Computed values

When NaCsF2 (P4/mmm) is calculated with PBEsol (remark: without LO-TO splitting), the highest-frequency Γ mode without LO–TO splitting is 253 1/cm.
We ran r²SCAN on TiZrBa2O6 (Pmm2) (starting from the Pm structure) (remark: doubtful: it includes the strain energy of another functional's geometry) and found that its E_form is -3.5 eV atom⁻¹.
We ran PBEsol on CoFe3S2Se2 (Pm) and found that its lattice constant a is 5.119 Å, its b is 3.295 Å, its c-axis lattice parameter is 6.275 Å, its crystallographic density D_x is 7.134 g/cc, its average nearest-neighbour interatomic distance is 2.196 Å and its β (conventional cell) is 99.50 °.
We ran PET-OMat-S (machine-learned potential) on Ta5Nb5Ge6 (Cm) (remark: without LO-TO splitting) and found that its highest-frequency Γ mode without LO–TO splitting is 315 1/cm.
We ran r²SCAN on Cu4Hf3As2 (P-62m) and found that its crystallographic density D_x is 11.33 g/cc, its average nearest-neighbour interatomic distance is 2.519 Å, its lattice constant a is 6.319 Å, its c-axis lattice parameter is 3.982 Å and its mean bond length between the As site and its 9 nearest neighbours is 2.659 Å.
We ran GFN1-xTB (tight binding) on Al2PAs (R3m) (+3% biaxial strain in (0001), no Poisson relaxation) and found that its total energy per atom referenced to zero strain is 18.39 meV per atom and its mean in-plane stress (negative in compression) is 4.245 GPa.
We ran PET-OMAD-S (machine-learned potential) on GaScN2 (Imma) and found that its E_form is -1.1 eV atom⁻¹.
We ran PBE on FeCu2GeS4 (Fmm2) (shear strain of +3% between the [010] and [001] directions) and found that its average nearest-neighbour interatomic distance is 2.292 Å, its shortest Fe nearest-neighbour distance is 2.288 Å and its distance from iron to the furthest atom in its first coordination sphere is 2.307 Å.
When Al2IrRh (P4/mmm) is calculated with SevenNet-0 (machine-learned potential), the single-crystal elastic constant C44 is 53.87 GPa, the Poisson's ratio (Voigt–Reuss–Hill average) is 0.412, the v_L (polycrystal) is 5.068 km/s, the transverse sound velocity v_t of the polycrystalline aggregate is 1.959 km/s and the Debye temperature derived from elastic moduli is 276.6 K.
We ran PBE on Sn2MgCdO6 (R3) ((11-20) plane strained biaxially by -1.2%) and found that its electron effective mass is 0.22 mₑ.
We ran PBEsol on SnSi4C5 (P3m1) and found that its lattice constant a is 3.175 Å, its c-axis lattice parameter is 13.07 Å, its crystallographic density D_x is 4.238 g/cc and its average nearest-neighbour interatomic distance is 1.903 Å.
When GeSi2N4 (Pm) (at 10 GPa) is calculated with PBEsol, the lattice constant a is 7.632 Å, the b is 2.930 Å, the c-axis lattice parameter is 7.660 Å, the crystallographic density D_x is 4.125 g/cc and the average nearest-neighbour interatomic distance is 1.733 Å.
When SnSi7C8 (R3m) is calculated with PET-MAD-S 1.6 (machine-learned potential), the single-crystal elastic constant C44 is 131.5 GPa.
When Ti3N2O3 (Cm) ((010) plane strained biaxially by +1%) is calculated with PBE, the theoretical band gap E_g is 1.6 eV.
When GaFeMnAs (P21) ((010) plane strained biaxially by +0.75%) is calculated with PBEsol, the electronic DOS in a window of about ±0.2 eV centered on the Fermi energy is 0.662 states/eV per atom, the spin polarization around the Fermi energy is -57.41 %, the maximum local spin moment is 1.974 μ_B, the total energy per atom referenced to zero strain is 1.162 meV per atom and the mean in-plane stress (negative in compression) is 2.065 GPa.
We ran PBE+U on Cr4Cs2O9 (P42/m) and found that its average volume per atom is 18 Å^3/atom.
When MgGeN2 (P3m1) (+1% biaxial strain in (0001), no Poisson relaxation) is calculated with LDA, the total energy per atom referenced to zero strain is 2.554 meV per atom and the mean in-plane stress (negative in compression) is 3.439 GPa.
We ran PW91 on WC-type CrC (P-6m2) ((0001) plane strained biaxially by -2%) and found that its average volume per atom is 8 Å^3/atom.
We ran PBE on wurtzite InSb (+3.6% biaxial strain in (11-20), no Poisson relaxation) and found that its total energy per atom referenced to zero strain is 21.50 meV per atom and its mean in-plane stress (negative in compression) is 2.751 GPa.
When AlGa3N3P (P3m1) (shear strain of +2.25% between the [0001] and [1-100] directions) is calculated with PBE, the theoretical band gap E_g is 0.0 eV.
When AlScO3 (R32) is calculated with PBE (remark: doubtful: it includes the strain energy of another functional's geometry), the E_form is -3.2 eV atom⁻¹.
When Rh2NiO4 (Fd-3m) is calculated with TPSS (remark: not the ground state; doubtful: it includes the strain energy of another functional's geometry), the E_form is -0.7 eV atom⁻¹.
We ran PBEsol on Cs2Sn2Cl3Br3 (Pmm2) and found that its average volume per atom is 36 Å^3/atom.
When ZrO2 (Pca21) ((001) plane strained biaxially by +1%) is calculated with LDA, the hole conductivity effective mass (directional harmonic mean) is 1.868 mₑ.